crystal	symmetry	case	functional	remark	result
β-Si3N4(0001) with 6.0 NH2 and 6.0 NH per nm²	-	reaction N-Ta(NMe2)4* + N2H4 → N-Ta(NMe2)3(NHNH2)* + HNMe2 (co-reactant's ligand exchange; following N-H* + Ta(NMe2)5 → N-Ta(NMe2)4* + HNMe2; the grafted Ta is bonded to one NH of the surface), 1.50 nm² cell	transition-state theory on rev-vdW-DF2//r²SCAN+rVV10	r2SCAN+rVV10 missed its lab check on barriers; a higher saddle may lie on the way	log10(k/s⁻¹) from the adsorbed state at 100 °C -2.8; log10(k/s⁻¹) from the adsorbed state at 200 °C 0.4; log10(k/s⁻¹) from the adsorbed state at 300 °C 2.5; log10(k/s⁻¹) from the adsorbed state at 400 °C 4.0
amorphous SnO₂ network	-	reaction Sn-O + NH3 → Sn-NH2 + H-O of one molecule with one Sn-O bond, one scissile bond of 2.01 Å selected for a low-lying transition state, with 6 O around the target Sn and 3 Sn around the leaving O, whose other bonds are at 132° and 138° to it	r²SCAN+rVV10	a learned potential made the glass	computed Γ-point band gap of the cell before the molecule is introduced 1.26 eV; computed E_g(Γ) of the cell in the reactant complex 1.41 eV
gaseous SnH2(NH2)2	-	name: diamidodihydridotin	binary-encounter-Bethe (BEB) theory on G0W0 levels//ωB97X-D3(BJ)	not checked against measurements	⟨σ_ion v⟩ for Maxwellian electrons at kT_e = 2 eV 3.2e-16 m³/s; ⟨σ_ion v⟩ for Maxwellian electrons at kT_e = 3 eV 2.5e-15 m³/s; ⟨σ_ion v⟩ for Maxwellian electrons at kT_e = 5 eV 1.6e-14 m³/s; ⟨σ_ion v⟩ for Maxwellian electrons at kT_e = 10 eV 7.9e-14 m³/s
(2×1) Si(100) with Cl on every dimer atom, one each	-	etch step (*O)2(*SiCl)SiCl + Cl(g) → (*O)(*SiCl)SiCl2 + *O• (Cl• breaking the Si-O back bond, from the Si side; O inserted in two of its back bonds), 1.18 nm² surface cell	r²SCAN+rVV10	its electronic state is in doubt; other bonds change too; the saddle covers only a later part of the step	interatomic Si-Cl distance in the activated complex (bond made by the reaction) 2.06 Å; Si-O separation at the saddle point (bond broken in the reaction) 1.81 Å; minimum possible magnitude of the TS imaginary frequency 154 cm^-1
low-cristobalite SiO₂(101) (single-silanol coverage: 4.9 nm⁻²)	-	band of the O-H stretch of weakly hydrogen-bonded OH bonded to Si (the lower in wavenumber of 2 such; one mode per cell) at the reacting site before the step O-H* + Ir(MeCp)(chd) → O-Ir(chd)* + MeCpH (chd = 1,3-cyclohexadiene), cell area 1.6 nm²	r²SCAN+rVV10	not checked against measurements	IR intensity per cell with the field normal to the surface 17 km/mol
Zn_Hf near the a-HfO₂/a-InGaZnO₄ interface	-	site in the amorphous HfO₂ film, 0.5 Å off interface 2, CN = 8 (O)	r2SCAN	one site in one model; a metastable level in HSE06; the glass itself may hold the carrier; the same calculation in HSE06 missed its lab check	(-1/-2) charge transition level above the VBM of amorphous InGaZnO₄ 1.00 eV
Cl-modified a-HfO₂ (O → 2 Cl, 7.5 per nm²), initially bare	-	recoil ejection of HfCl3 from the surface, outward-normal kick to HfCl₃ (3× Hf-Cl surface bonds, Hf at −1.39 Å relative to the highest atom), 1.19 nm² cell area, 0 K, one trajectory, 4.456 eV recoil, fragment comprising the kicked atoms and ligands that remained bound to them, less any that dissociated	r²SCAN molecular dynamics	a learned potential made the glass	force opposing the fragment's departure at 266.04 fs 0.16 eV/Å; force opposing the fragment's departure at 317.03 fs 0.90 eV/Å; force opposing the fragment's departure at 377.03 fs 0.00 eV/Å; force opposing the fragment's departure at 437.03 fs -0.47 eV/Å; force opposing the fragment's departure at 497.03 fs 0.99 eV/Å; force opposing the fragment's departure at 560.03 fs 0.57 eV/Å
clean RuAl(110) surface	-	ordered monolayer of the amine C6H7N (R-NH2 → RNH2*, R = phenyl), 3.19 molecules per square nanometre, with 2 in the computational cell	rev-vdW-DF2	this kind of calculation missed its lab check; r2SCAN+rVV10's magnetism here may be an artefact; such tilts were far too large; a ring has leant over, and binds through its carbons	average chain tilt angle with respect to the surface normal 66 degrees
ZrSi₂ (zirconium disilicide)	Cmcm	germanium diffusing by the vacancy mechanism, Si-site substitution with a V_Si partner, c < a < b setting	optB86b-vdW on r²SCAN geometries	not checked against measurements; activation energies built on it missed their lab check	in-plane migration barrier, (010) plane 1.12 eV; upper-bound activation energy for migration in three dimensions 1.81 eV; highest transition-state energy among the impurity hops, referenced to the ground-state impurity–vacancy complex 0.91 eV
gas-phase reaction Hf(CH3)2Cp2 + SiH3OSiOSiH3 → Hf(Si(CH3)(OSiH3)2)(CH3)Cp2	-	second reactant: a molecular model of a twofold Si, which is a silylene; surface modeled: silica	transition-state theory with Eckart tunneling on ωB97M-V//ωB97X-D3(BJ)	not checked against measurements; overstated, as the saddle lies below the reactants	log₁₀ reaction probability per collision (100 °C, high-pressure limit) -4.9; log₁₀ reaction probability per collision (200 °C, high-pressure limit) -5.4; log₁₀ reaction probability per collision (300 °C, high-pressure limit) -5.7; log₁₀ reaction probability per collision (400 °C, high-pressure limit) -5.9
graphite(0001) slab	-	recoil ejection of C from the surface, θ = 0° kick along the outward normal to the uppermost atom (C, 3 C-C bonds), 1.30 nm² cell, 0 K	r²SCAN+rVV10 on r²SCAN geometries	the same calculation in r2SCAN missed its lab check on differences between elements' cohesive energies	frozen-geometry removal energy E_rem of neutral C 16.26 eV
HBr adsorbed on hydroxylated α-Al2O3(0001), with 5.1 terminal OH and 5.1 bridging OH per nm²	-	coverage 0.73 per nm², intact	HSE06-D3//r²SCAN+rVV10	not checked against measurements; at best metastable, as a reacted form is lower in r2SCAN+rVV10	electronic adsorption energy ΔE_ads, exothermic negative -0.31 eV
monolayer HfSe2 on a polar monolayer of CuBiP2Se6	-	√3×√3 on 1×1 cells, rotated by 30°, the polar layer strained to fit, the polar layer's dipole away from HfSe2, which lies on its side without the Cu	rev-vdW-DF2	not checked against measurements; sensitive to the choice of valence shells	binding energy between the layers 18.91 meV/Å²; interlayer spacing d (between the facing atomic planes) 3.120 Å
amorphous InGaO_x (In/Ga = 1/2)	-	In atom (with a share of the trapped electrons; neighbours O at 2.13, 2.27, 2.31, 2.46 and 2.53 Å; nearest metal Ga at 2.64 Å; 1.68 Å from the defect) at an O vacancy (charge 0; the missing O was bonded to 2 In and 1 Ga; nearest metals Ga at 1.6 Å, In at 1.7 Å, In at 2.7 Å, In at 2.9 Å and Ga at 3.4 Å)	r2SCAN	a learned potential made the glass	gain ΔN_s in sphere-integrated s-state occupation, referenced to the same atom in the defect-free system 0.12
A-type lanthanum(III) oxide	-	strontium substituting for lanthanum adjacent to an oxygen monovacancy, charge +1, on the O site with 4 La at 2.37 to 2.45 Å, atom: Sr with 6 O at 2.44 to 2.68 Å, part of the defect	r2SCAN	-	net Bader charge on Sr in the ground state 1.56 e
PtAl2	Fm-3m	Ir on Al's site	r2SCAN	not checked against measurements	Ir impurity formation energy, referenced to bulk Ir and bulk Al 1.72 eV